Computed values

Calculations on monoclinic Au4Ti [C2/m] with LAK (remark: doubtful: it includes the strain energy of another functional's geometry) yield an energy relative to the I4/m phase of 38.72 meV atom⁻¹.